Within r²SCAN, Mg2Ge3O8 [C2/m] is found to have an elastic tensor component C11 of 250 GPa, an elastic tensor component C12 of 61.1 GPa, an elastic tensor component C13 of 104 GPa, an elastic tensor component C22 of 366 GPa, an elastic tensor component C23 of 114 GPa and an elastic tensor component C33 of 307 GPa.
C8H5CuN2O2 [P21/c] was studied in r²SCAN+rVV10, where its elastic tensor component C11 equals 23.5 GPa, its elastic tensor component C12 equals 13.9 GPa, its elastic tensor component C13 equals 9.9 GPa, its elastic tensor component C22 equals 47.8 GPa, its elastic tensor component C23 equals 20.3 GPa and its elastic tensor component C33 equals 44.3 GPa.
GaMn4Cr [C2/m] was studied in r²SCAN, where its elastic tensor component C44 equals 93.7 GPa, its elastic tensor component C55 equals 66.8 GPa, its elastic tensor component C66 equals 88.8 GPa, its elastic tensor component C15 equals -28.5 GPa, its elastic tensor component C25 equals 1.6 GPa and its elastic tensor component C35 equals 27.7 GPa.
Within r²SCAN, Al2Ga3Mg2 [P-1] is found to have an elastic tensor component C24 of -8.4 GPa, an elastic tensor component C25 of -0.2 GPa, an elastic tensor component C26 of 1.8 GPa, an elastic tensor component C34 of 9.5 GPa, an elastic tensor component C35 of -0.8 GPa and an elastic tensor component C36 of -1.0 GPa.
Rh3MnLa2Ge4 [P-4m2] was studied in r²SCAN, where its elastic tensor component C11 equals 193 GPa, its elastic tensor component C12 equals 81.4 GPa, its elastic tensor component C13 equals 85.9 GPa, its elastic tensor component C33 equals 155 GPa, its elastic tensor component C44 equals 75.0 GPa and its elastic tensor component C66 equals 75.3 GPa.
Within r²SCAN, Fe12Gd2P7 [Pm] is found to have an elastic tensor component C11 of 216 GPa, an elastic tensor component C12 of 106 GPa, an elastic tensor component C13 of 70.7 GPa, an elastic tensor component C22 of 193 GPa, an elastic tensor component C23 of 63.8 GPa and an elastic tensor component C33 of 219 GPa.
Within r²SCAN+rVV10, SnBi4S7 [P21/m] is found to have an elastic tensor component C46 of 1.5 GPa.
C5H14AsF3O2P2 [P-1] was studied in r²SCAN+rVV10, where its elastic tensor component C44 equals 9.6 GPa, its elastic tensor component C55 equals 4.8 GPa, its elastic tensor component C66 equals 10.3 GPa, its elastic tensor component C14 equals 0.7 GPa, its elastic tensor component C15 equals -0.5 GPa and its elastic tensor component C16 equals 2.0 GPa.